Sn in bcc Mo at the Σ = 3 symmetric tilt boundary, GB plane (111), rotation axis [1$\bar{1}$0], A = 0.69 nm² per solute | r²SCAN (remark: not checked against measurements) | FS segregation energy with the solute in its most stable site on either fracture surface, substitutional site in bulk Mo as zero (negative = bound): -2.53 eV
clean α-Al$_{2}$O$_{3}$(0001), O atom (in C2F3O2; bonded to C; accepting an H bond from O) of reacted CF3COOH (split into C2F3O2 (on Al) and H (on O)), 0.73 nm⁻² coverage | r²SCAN ΔSCF on r²SCAN+rVV10 geometries (remark: not checked against measurements; other products may be lower; less sure, as electrons probably drifted into a level that the hole pulls down) | ΔE$_{B}$(O 1s) relative to C-bonded O in CF$_{3}$COOH gas: -2.06 eV | electronic relaxation part of the oxygen 1s XPS shift, referenced to O attached to C in CF$_{3}$COOH vapour: -1.39 eV
zinc-blende AlAs, V$_\text{As}$ defect, most favourable atomic arrangement for each defect charge | DD-r²SCAN (remark: not checked against measurements) | ΔV$_{rel}$ (q = +1, E$_{F}$ = E$_{V}$): -11.0 Å^3 | V$_{rel}$ (q = +1, E$_{F}$ = CBM): -13.9 Å^3 | dΔE_f/dε for (001) in-plane biaxial strain (positive in tension), q = +1, ε$_{F}$ = 0 at the VBM: 56 meV/% | slope of defect formation energy vs. tensile strain, uniaxial stress along [110], charge +1, Fermi level at the valence band edge: 28 meV/%
perovskite-type SrTiO$_{3}$/BaZrO$_{3}$ superlattice with (001) interfaces, 1:1 cation layers per repeat, no external stress | LDA (remark: not checked against measurements) | energy measured from the phase-separated perovskites 0.5 SrTiO$_{3}$ + 0.5 BaZrO$_{3}$: 137.6 meV per formula unit
amorphous phase of In-Ga-Zn-O with 2:2:1 cation stoichiometry, O atom (bonded to 2 In and 1 Zn at 1.93 to 2.08 Å), melt-quench model no. 2, without defects | r²SCAN with semicore states (remark: such values missed their lab check; a learned potential made the glass) | ¹⁷O NMR quadrupolar coupling parameter C_Q: 6.16 MHz
free-standing rutile (P42/mnm) TiO$_{2}$(101) slab with 6 cation layers, 2×1 supercell, 5 H$_{2}$O adsorbed on each surface per 50 Å² cell | PBEsol on r²SCAN+rVV10 geometries (remark: the same calculation in r2SCAN+rVV10 missed its lab check) | specific surface energy (mean of both faces, relative to the crystal and free H2O at 0 K): -0.64 J m⁻² | binding energy per adsorbed H$_{2}$O relative to the pristine film (negative for favorable binding): -1.101 eV
wurtzite Al$_{0.67}$Sc$_{0.33}$N(0001) film sandwiched between Ti-terminated TiN(111) electrodes under short-circuit conditions, 8 cation planes thick, ordered alloy with zigzag chains of the rarer cation, rock-salt TiN strained to fit the film, single domain, with 1/3 N added for each outermost cation at its top interface | PBEsol on r²SCAN+rVV10 geometries (remark: not checked against measurements; the electrode is strained by up to 5.6%; an interface reacted; carriers spilled into the film in r2SCAN+rVV10, so barriers and fields reflect a pinned band edge, not the interface; such voltages were far off in lab checks, mostly with the wrong sign) | built-in potential V$_{bi}$ (n-type Schottky barrier at the top electrode minus that at the bottom, at D = 0): -0.51 V
4H-SiC, Ni$_\text{Si}$ defect, 4H polytype, charge +1, spin 1/2, on the hexagonal site of Si, about Cs symmetry, nucleus: Ni with 4 C at 1.92 to 1.94 Å, part of the defect and with the most spin | r²SCAN on HSE06 geometries (remark: transition-metal guests' couplings missed their lab check; much of the isotropic part may be the PAW potential's error; the orbital term is left out, and may be large) | A$_{iso}$(⁶¹Ni): 30.6 MHz
amorphous phase of In-Ga-Zn-O with 10:1:1 cation stoichiometry, O atom (bonded to 3 In; 3.63 Å from the defect) at an O vacancy (charge +2; the missing O was bonded to 3 In; nearest metals In at 2.3 Å, In at 2.5 Å, In at 3.0 Å, In at 3.2 Å and In at 3.5 Å) | r²SCAN (remark: such values missed their lab check; a learned potential made the glass) | ¹⁷O NMR quadrupolar coupling parameter C_Q: 4.84 MHz | η$_{Q}$: 0.16
gas-phase dissociative ionization e⁻ + ZrCpCl2 → ZrCl2 + Cp⁺ + 2 e⁻ | ωB97M-V//ωB97X-D3(BJ) (remark: not checked against measurements) | E$_{th}$ (thermochemical, 0 K): 13.12 eV
rutile GeO2 in P42/mnm, vacancy of Ge, charge -1, spin 1/2, about Cs symmetry, nucleus: Ge with 6 O at 1.85 to 1.93 Å, 2.7 Å from the atom with the most spin | DD-PBE0 on HSE06 geometries (remark: the state is in doubt) | ⁷³Ge quadrupolar coupling constant: 12.5 MHz | Voronoi atomic spin population ρ: -0.001 electrons
Ti$_{5}$Si$_{3}$ in P6$_{3}$/mcm, W diffusion by exchange with a vacancy, substituting for Ti, as a complex with a vacant Ti site | PBEsol on r²SCAN geometries (remark: not checked against measurements; activation energies built on it missed their lab check) | migration energy along [001]: 3.11 eV | upper bound on the migration barrier for three-dimensional diffusion: 4.38 eV | peak energy of the highest impurity–vacancy exchange step, measured from the most strongly bound impurity–vacancy pair: 2.90 eV
monoclinic ZrO$_{2}$ in P2$_{1}$/c, Cl$_\text{O}$–V$_\text{O}$ complex, charge +3, on the O site with 3 Zr at 2.05 to 2.16 Å, atom: Cl with 4 Zr at 2.51 to 2.86 Å and 6 O at 2.64 to 3.11 Å, part of the defect | PBEsol ΔSCF on r²SCAN geometries (remark: such values missed their lab check, which had only other elements) | Cl 2p BE shift referenced to the chlorine-on-oxygen defect with charge +1: 0.68 eV
polar orthorhombic (Pca21) HfO2 with Y on 12.5% of the cation sites and Nb on 12.5% of the cation sites, stress-free, one quasi-random Hf24Y4Nb4O64 cell | PBEsol | one third of the trace of the static dielectric tensor at fixed strain: 25.0 | ε$_{aa}$(0) at fixed strain, a being the long axis: 22.1 | clamped static relative permittivity along b: 27.8 | ε$_{33}$^S (static, polar axis c): 25.3
alpha-quartz SiO$_{2}$, C$_\text{O}$–N$_\text{O}$ complex, charge 0, spin 1/2, about C1 symmetry, nucleus: Si with 3 O at 1.62 to 1.64 Å and 1 C at 1.87 Å, 1.87 Å from the atom with the most spin | HSE06 (remark: the isotropic part lacks core polarization) | isotropic HFCC of ²⁹Si: 31.8 MHz | ²⁹Si dipolar hyperfine coupling T (A∥ = a$_{iso}$ + 2T): -3.26 MHz
second transition state in the aqueous cleavage of the Ge-N bond of Ge(OH)3-NH2 (a cluster model of the oxidised surface of a nitride of Ge) by H2O2 (keeping its O-O bond), 3 further explicit waters, etchant at 1 mol/L, associative path; at this point: Ge-O forms | B3LYP-D4/C-PCM | length of the Ge–N bond to the leaving group: 1.993 angstrom | imaginary frequency magnitude: 50 cm-1 | Ge···O distance for the bond being formed: 3.019 angstrom | angle between the incoming and leaving groups at the reaction center: 172 degrees
one CO molecule on free-standing monolayer h-BN with a ten-atom hole (two fused rings) whose 8 rim atoms each carry one H, the relaxed defect's two sides differ, and one is called the upper | transition-state theory on HSE06-D3(BJ) on r²SCAN+rVV10 geometries (remark: not checked against measurements; rough, by a factor of ten or more; no tunnelling) | base-10 logarithm of the membrane-crossing rate per opening in s⁻¹ from the gas phase at 1 bar and 25 °C: 0.6 | base-10 logarithm of the membrane-crossing rate per opening in s⁻¹ from the gas phase at 1 bar and 400 °C: 3.8
rutile TiO$_{2}$ codoped with 1 Y_Ti and 1 F_O per 8 f.u., most stable of the configurations tested, unstressed, monoclinic Cm, axes as in ideal rutile with a ≤ b | PBEsol (remark: the same calculation in PBEsol on the r2SCAN+rVV10 structure missed its lab check) | optical dielectric constant along the a axis: 5.98 | ε$_{∞}$ along b: 5.98 | ε$_{∞}$ (E ∥ c): 6.80
Si-H scission by HF (aq., Si(GeH$_{3}$)$_{2}$(OH)-H cluster for SiGe), 3 additional explicit H₂O, etchant at 1 mol L⁻¹, associative reaction path | B3LYP-D4/C-PCM (remark: this method missed its lab check) | free energy rise between the two structures that determine the ωB97M-V barrier (25 °C): 79.7 kJ mol⁻¹
a vacancy of O at the 180° domain wall on (010) in polar orthorhombic (Pca21) HfO2, with the tetragonal pattern reversed and the polar layers in register, which is locally Pbca, charge +1, defect at (0.25, 0.25, 0.25) of the non-polar parent's cell, 4-fold O site, one defect per 53 Å² of wall, wall moving with oxygen crossing the cation plane | PBEsol on r²SCAN+rVV10 geometries (remark: not checked against measurements) | intrinsic domain-wall motion barrier (no defect) for the same wall area: 0.806 eV
CH$_{3}$C(O)CHCCH$_{2}$* dissociation to CH$_{3}$C(O)CHCCH* + H* on the IrAl(110) surface exposing both Al and Ir | harmonic transition-state theory on r²SCAN+rVV10//rev-vdW-DF2 (remark: the same calculation in rev-vdW-DF2 missed its lab check on barriers) | log10 k$_{fwd}$ (s⁻¹) at 200 °C: 9.1 | log10 k$_{fwd}$ (s⁻¹) at 300 °C: 9.8 | log10 k$_{fwd}$ (s⁻¹) at 400 °C: 10.2 | base-10 logarithm of the per-site reverse rate constant in s⁻¹ at 300 °C and unit coverages: 1.3 | log₁₀ of the surface reaction probability per collision from the gas phase at 300 °C: 0.0
alpha-GeTe, Ba$_\text{Ge}$ defect | r²SCAN+rVV10 | Bader charge of the Ba atom in charge state 0: 1.32 e
isolated system of one neutral sodium atom and one neutral germanium atom, lowest state found, referenced to the free atoms | scalar-relativistic r²SCAN (remark: not checked against measurements) | interaction energy at a separation of 0.15 Å: 11672.5 eV | interaction energy at a separation of 0.2 Å: 6739.6 eV | interaction energy at a separation of 0.25 Å: 4295.3 eV | interaction energy at a separation of 0.3 Å: 2814.6 eV | interaction energy at a separation of 0.35 Å: 1907.4 eV | interaction energy at a separation of 0.4 Å: 1333.7 eV
isolated system of one neutral ruthenium atom and one neutral lead atom, lowest state found, referenced to the free atoms | scalar-relativistic ωB97M-V (remark: not checked against measurements; lacks spin-orbit coupling, which matters here) | interaction energy at a separation of 1.1 Å: 195.3 eV | interaction energy at a separation of 1.2 Å: 128.2 eV | interaction energy at a separation of 1.3 Å: 84.37 eV | interaction energy at a separation of 1.4 Å: 55.07 eV | interaction energy at a separation of 1.5 Å: 35.51 eV | interaction energy at a separation of 1.6 Å: 22.45 eV